We ran MACE-MPA-0 (machine-learned potential) on MgRuAs in P6̄2m, no. 189 and found that its volume is 15.9 Å³ per atom.
When RhAlI₆ in C2, no. 5 is calculated with r2SCAN+D3(BJ) (remark: without LO-TO splitting), the highest zone-center phonon frequency is 259 cm⁻¹.
We ran DFT (PBEsol) on Sr2ZnCdO2Te2 in Cm and found that its hole mass (harmonic mean over directions) is 0.341 m_e, its shear modulus (Hill average) is 20.21 GPa, its Young's modulus (Hill average) is 53.03 GPa, its highest zone-centre vibration of the computed cell is 484.2 cm⁻¹, its energy of mixing from SrZnOTe and SrCdOTe in the Cmc21 structure is -5.171 meV/atom and its Poisson's ratio (Hill average) is 0.312.
When Ga₅Al₃TeSe₇ in P3m1, no. 156 (-1.5% isotropic strain within the (0001) plane) is calculated with HSE06+D3(BJ), the lowest optical phonon at the zone centre (negative if imaginary) is 14.91 cm⁻¹.
We ran HSE06+D3(BJ) on SiGeS3Se in P1 and found that its theoretical band gap is 2.89 eV.
When CsBeBr₃ in Cmc2₁, no. 36 is calculated with EV93, the mean electron effective mass is 0.40 electron masses.
We ran RPA@r2SCAN on zinc-blende BeS and found that its formation energy is -1.40 eV per atom. Experiment gives it a formation enthalpy of -56.1 kcal/mol, or -1.22 eV/atom (sphalerite, powder).
When InGa₃P₃Sb in P3m1, no. 156 is calculated with HSE06 hybrid DFT, the theoretical smallest direct gap is 0.327 eV, the hole mass (harmonic mean over directions) is 0.190 m_e, the shear modulus (Hill average) is 42.32 GPa, the Young's modulus (Hill average) is 105.9 GPa, the elastic constant C11 is 130.2 GPa and the elastic constant C12 is 44.25 GPa.
When B2CTe in I-42d is calculated with MN12-L, the mean electron effective mass is 0.26 electron masses.
When CSi7 in Pmm2 is calculated with DFT-LDA, the volume is 16.8 Å³ per atom.
When EuSrSb₂As₂ in Pm, no. 6 is calculated with r2SCAN meta-GGA, the volume is 28.0 Å³ per atom.
When InAlBAs₃ in Cm, no. 8 is calculated with DFT (PBEsol) (remark: doubtful: the gap is so narrow that the bands may be inverted), the hole mass (harmonic mean over directions) is 0.124 m_e.
We ran MACE-MPA-0 (machine-learned potential) on ZrPdIn in Cmcm (remark: without LO-TO splitting) and found that its highest zone-center phonon frequency is 162 cm⁻¹.
When Ti₂BiSbAs₂ in Cm, no. 8 is calculated with BEEF-vdW, the volume is 20.4 Å³ per atom.
We ran PET-OMAD-S (machine-learned potential) on Cd₂Hg₄Te₃SSe₂ in P1, no. 1 and found that its volume is 30.7 Å³ per atom.
When ScNi₅ in F4̄3m, no. 216 is calculated with r2SCAN-L, the theoretical band gap is 0.00 eV.
We ran HSE06 hybrid DFT on BaMoF₆ in R3̄m, no. 166 and found that its net magnetic moment is 0.25 μB per atom.
When β-MgAgSb in P4/nmm (+1.5% biaxial strain in the (100) plane) is calculated with r2SCAN meta-GGA, the lattice constant c is 6.990 Å, the density is 6.219 g/cm³, the mean distance to the nearest neighbour is 2.913 Å, the shortest distance from Ag to its first shell of neighbours is 2.925 Å, the longest distance from Ag to its first shell of neighbours is 3.115 Å and the strain normal to the (100) plane is -1.128 %.
We ran DFT (PBEsol) on PdIn in P63/mmc and found that its resistivity times mean free path, ρλ (in the basal plane) is 8.689 10⁻¹⁶ Ω m² and its resistivity times mean free path, ρλ (along c) is 18.96 10⁻¹⁶ Ω m².
We ran DFT (PBEsol) on BeZnSe₂ in Pmc2₁, no. 26 and found that its highest zone-centre vibration of the computed cell is 524.3 cm⁻¹.
We ran r2SCAN meta-GGA on MoW₂N₆ in C222, no. 21 (pressure: 1.5 GPa) (remark: without LO-TO splitting) and found that its highest zone-center phonon frequency is 1205 cm⁻¹.
When Cu₃Pt in Pm3̄m, no. 221 is calculated with r2SCAN meta-GGA, the bulk modulus is 189 GPa.
We ran r2SCAN+rVV10 on Zn₂MnI₆ in P3̄1m, no. 162 and found that its formation energy is -0.93 eV per atom.
When ScHfZnCd in P4mm, no. 99 (cell parameters taken from ScHfZnIn) is calculated with r2SCAN+rVV10, the density of states within about 0.2 eV of the Fermi level is 0.657 states/eV per atom and the mean Fermi velocity is 3.662 10⁵ m/s.